Simulation summary

The band of the bend of OH bonded to Si (mixed with the Si-O stretch of OH bonded to Si; 2 modes per cell) at the reacting site before the step O-SiMe3* + ZnEt2 → O-ZnEt* + SiMe3Et (earlier: SiMe3(NMe2) binds at O-H and loses NMe2 as HNMe2) on α-cristobalite SiO2(101) with 4.9 single silanols per nm² (1.6 nm² cell) was studied in PBEsol (remark: such values missed their lab check in r2SCAN+rVV10), where its intensity-weighted harmonic frequency ΣI_iω_i/ΣI_i equals 885 cm^-1.

Within r²SCAN+rVV10, the band of the bend of SiH bonded to three Si (4 modes per cell) beside the reacting site before the step SiH2Cl2(g) → SiHCl2* + H* (at two bonded surface atoms (bare Si and bare Si)) on otherwise H-terminated Si(110) (1.3 nm² cell) is found to have an intensity-weighted harmonic frequency ΣI_iω_i/ΣI_i of 634 cm^-1 and a harmonic band position after H → D exchange of 471 cm^-1.

The band of the bend of OH bonded to two Hf (the 2nd highest in wavenumber of 3 such; one mode per cell) at the reacting site before the step O-H* + O-HfCl3* → (O)2HfCl2* + HCl (earlier: HfCl4 binds at O-H and loses Cl as HCl) on hydroxylated m-HfO₂(1̄11) surface (OH coverage: 2.3 nm⁻² terminal, 2.3 nm⁻² bridging) (1.3 nm² cell) was studied in rev-vdW-DF2 (remark: such values missed their lab check in r2SCAN+rVV10), where its harmonic frequency ω equals 936 cm^-1.

A hydrogen interstitial complexed with hafnium substituting for aluminum in θ-alumina (charge -2, Cs symmetry, local vibrational mode: the 2nd highest of 3) was studied in PBEsol at r²SCAN's lattice, where its ω_harm (100-site cell, 1 k-point) equals 1436 cm^-1.

Within r²SCAN, Al on Zn's site next to Al on Zn's site in ZnTe (F-43m) (charge 0, Cs symmetry, local vibrational mode: the 5th highest of 5, shared by the defect's Al and Al) is found to have a harmonic frequency ω of 225 cm^-1.

Antisite silicon on the carbon sublattice complexed with antisite silicon on the carbon sublattice in 4H-silicon carbide (4H polytype, charge 0, Cs symmetry, local vibrational mode: the 3rd highest of 5, in a phonon gap) was studied in HSE06 at r²SCAN's lattice (remark: its lab check passed, but had no case like this), where its harmonic frequency ω equals 675 cm^-1.

N on O's site next to Y on Zr's site in monoclinic ZrO2 (P21/c) (charge +3, at a 3-fold site of O, C1 symmetry, local vibrational mode: the highest of 2) was studied in HSE06 at r²SCAN's lattice (remark: its lab check passed, but had no case like this), where its harmonic frequency ω equals 1195 cm^-1.

Within HSE06 at r²SCAN's lattice, nitrogen substituting for oxygen complexed with boron substituting for magnesium in B1 magnesium oxide (charge -2, C4v symmetry, local vibrational mode: the only one, mainly a stretch of B-N) (remark: its lab check passed, but had no case like this) is found to have a harmonic frequency ω of 1455 cm^-1.

Within r²SCAN+rVV10, the band of the Ge-H stretch of GeH bonded to three Ge (one mode per cell) at the reacting site after the step SiH2Cl2(g) → SiHCl2* + H* (at the two atoms of one dimer (bare Ge and bare Ge)) on bare Ge(001)-2×1 (2.6 nm² cell) (remark: the product may have lower forms) is found to have a harmonic frequency ω of 2049 cm^-1, a Morse estimate of the anharmonic vibrational wave number of 1968 cm^-1 and a harmonic band position after H → D exchange of 1459 cm^-1.

The band of the rock of NH2 bonded to Si (the higher in wavenumber of 2 such; one mode per cell) at the reacting site after the step N-H* + Hf(NMe2)4 → N-Hf(NMe2)3* + HNMe2 on (101̄0) surface of β-Si₃N₄ bearing 4.5 NH₂ and 4.5 NH per square nanometer (1.3 nm² cell) was studied in r²SCAN+rVV10 (remark: such values missed their lab check in r2SCAN+rVV10; the product may have lower forms), where its harmonic frequency ω equals 935 cm^-1 and its harmonic band position after H → D exchange equals 731 cm^-1.

Within r²SCAN+rVV10, the band of the antisymmetric deformation of CH3 bonded to Ir (mixed with the umbrella of CH3 bonded to N; antisymmetric deformation of CH3 bonded to Si; 2 modes per cell) at the reacting site after the step SiMe3* → SiMe2* + Me* (earlier: SiMe3(NMe2) dissociates at its bond to NMe2) on bare (111)-oriented Ir (1.0 nm² cell) (remark: such values missed their lab check in r2SCAN+rVV10; the product may have lower forms) is found to have an intensity-weighted harmonic frequency ΣI_iω_i/ΣI_i of 1431 cm^-1 and a harmonic band position after H → D exchange of 1041 cm^-1.

Within PBEsol, the band of the C-H stretch of CH3 bonded to N (the highest in wavenumber of 7 such; 2 modes per cell) at the reacting site after the step Ta(NMe2)5 → Ta(NMe2)4* + NMe2* on bare (0001)-oriented Ru (1.0 nm² cell) (remark: such values missed their lab check in r2SCAN+rVV10; another conformer than in r2SCAN+rVV10; the product may have lower forms) is found to have an intensity-weighted harmonic frequency ΣI_iω_i/ΣI_i of 3032 cm^-1.

Within r²SCAN, a hydrogen interstitial complexed with a vacant aluminum site in zincblende aluminum arsenide (charge 0, C3v symmetry, local vibrational mode: the 2nd highest of 2, a bend or wag of H across its bond to As, 2-fold degenerate) (remark: the ground state's spin is unsure) is found to have a harmonic frequency ω of 561 cm^-1 and an ω_harm (64-site cell, 1 k-point) of 533 cm^-1.

Within PBEsol at r²SCAN's lattice, F on O's site next to a vacancy of Hf in HfSiO4 (I41/amd) (charge -1, C1 symmetry, local vibrational mode: the 2nd highest of 3 found about its light atoms, mainly a stretch of Si-O, in a phonon gap) (remark: its lab check passed, but had no case like this) is found to have a harmonic frequency ω of 751 cm^-1.

The band of the symmetric N-H stretch of weakly hydrogen-bonded NH2 bonded to Al (2 modes per cell) at the reacting site after the step N-H* + N-Hf(NH2)3* → (N)2Hf(NH2)2* + NH3 (earlier: HfCl4 binds at N-H and loses Cl as HCl, then NH3 replaces the grafted group's Cl with NH2, releasing HCl (three times)) on (101̄0) surface of AlN with one NH₂ group bonded to each outermost aluminum and one hydrogen atom to each outermost nitrogen (0.9 nm² cell) was studied in rev-vdW-DF2 (remark: the product may have lower forms), where its intensity-weighted harmonic frequency ΣI_iω_i/ΣI_i equals 3383 cm^-1.